Calculated properties

Crystal & Symmetry & System & Method & Theoretical energy gap between occupied and unoccupied states [eV] \\
\hline
trigonal Bi3Te2S & P-3m1 & silicon dopant on a bismuth site (next to 3 Bi), 1 of 18 replaced & HSE06+D3(BJ) & 0.000 \\